Si dangling bond (backed by two O and one Si) with B in place of the Si near the interface of SiO2 on Si(001) (model 2), a-SiO2 side of interface 1, d = 0.9 Å
functional: HISS
remark: one site in one model; the defect moves or rebonds away from this site; not checked against measurements
passivation reaction energy (negative if exothermic) exchanging atoms with α-rhombohedral B and Si (Fermi level at mid-gap of Si): 0.58 eV